First-principles data

Crystal & System & Method & Remark & Result \\
\hline
t-HfO2 (space group P42/nmc) with 50% Zr placed in adjacent cation planes in turn, the planes perpendicular to b of the polar phase & Hf16Zr16O64 supercell, zero stress & HSE06 hybrid DFT & - & calculated energy gap (counting any defect levels) 5.96 eV \\
wurtzite AlN with Gd on 8.33% of the cation sites & (0001) film at +2% biaxial strain, one quasi-random Al44Gd4N48 cell, lowest unconstrained path found for polarization reversal in 48 formula units & HSE06 on r2SCAN+rVV10 geometries & 4f levels left out & calculated energy gap (at the transition state) 4.31 eV \\